{"formula": "tetragonal tungsten digermanide (WGe2)", "sg": "I4/mmm", "xc": "PET-OMAD-S (machine-learned potential)", "remark": "without LO-TO splitting", "maximum zone-center phonon frequency (no LO-TO splitting) [1/cm]": 260}